Calculated properties

Calculations on the (0001) surface of Li4PdSn (P3m1) (another cut) with DFT-r2SCAN yield a surface formation energy of 0.63 J m-2.
Calculations on a (100)-oriented surface of A-site-ordered perovskite YCu3Fe4O12 with DFT-r2SCAN yield a surface formation energy of 1.39 J m-2.
Calculations on a (131)-oriented surface of ThGe2 (thorium germanide) (Cmmm, #65) with DFT-r2SCAN yield a surface formation energy of 1.09 J m-2.
With optB86b-vdW, we obtain for KTlO (potassium thallium oxide) (C2/m, #12) a volumetric mass density of 6.20 g/cm^3 and a signed distance to the hull of all other phases (positive above) of -81 meV/atom.
Calculations on the (20-23) surface of CeAuGe (P63mc) with DFT-r2SCAN yield a surface formation energy of 1.20 J m-2.
In experiments on Cr2WO6 (P42/mnm), the ordered moment is 2.14 μB (for Cr, 4.2 K). With DFT-r2SCAN, we obtain for inverse trirutile Cr2WO6 (P42/mnm) a largest local moment of 2.36 μ_B, a saturation magnetisation μ_0M_s of 0.00 T and an energy of the lowest non-ferromagnetic order relative to the ferromagnetic state of -23 meV per magnetic atom.
Calculations on Ba5Ga5Pb (P-6m2) with DFT-r2SCAN yield a volume per atom of 31.4 Å3/atom.
With the study of a defect in HSE06 (in r2SCAN's lattice), we obtain for H_i in Ca2MoO5 (calcium molybdenum oxide) (C2, #5) a HSE06 formation energy of H_i⁺ at the VBM (H2 gas reference) of -2.49 eV.
With RPBE, we obtain for the (001) surface of Y3RhGa3 (Cmcm) a RPBE E_ads(N2, molecular) of -0.48 eV.
Calculations on Sr8Pd23HfO32 (I-4m2) with DFT-r2SCAN yield a volume per atom of 12.6 Å3/atom.
Calculations on the Mg-Hf-Ni compound MgHf2Ni9 (R-3m, #166) with DFT-r2SCAN yield an E_f of -0.33 eV atom⁻¹.
With DFT-r2SCAN, we obtain for the Co-Ni compound CoNi (R-3m, #166) a volumetric mass density of 9.22 g/cm^3, a signed distance to the hull of all other phases (positive above) of 40 meV/atom, an E_coh of 4.67 eV atom⁻¹ and a density of states at the Fermi level of 1.00 per eV per atom.